monoclinic Ti5Bi(40-1) (No. 11) / r²SCAN+rVV10 / work function: 3.70 eV
MgZn7Ga16Ge8N32 (I-42m) / r²SCANh / E_f: -0.53 eV per atom
Rh2Ta9S6 (P-62m) / r²SCAN / K_0: 137 GPa
tetragonal HfAg(001) (No. 129) / r²SCAN / r²SCAN adsorption energy of H: -0.22 eV
tetragonal Y4SiSe3 (No. 139) / r²SCAN / shear elastic modulus: 51 GPa / Young's modulus: 125 GPa
SnBr2F2 (C2/c) / r²SCAN+rVV10 / E_f: -1.71 eV per atom
Zr4CuAl (P4/mmm), (102) surface / r²SCAN / surface formation energy: 1.85 J/m^2
hexagonal Ni6ZnSb (No. 187) / r²SCAN (remark: the magnetic order is undecided) / maximum local moment m_max: 0.32 μ_B / volume magnetization μ_0M: 0.00 T / magnitude of the spin polarization at the Fermi level: 0.00 % / energy by which FM order is favored over the best competing order: -4 meV per magnetic atom